monoclinic Mo1 S10 Sn4 [C2/m], nanosheet, 2L
functional: r²SCAN+rVV10
cleaving energy: 0.27 J/m^2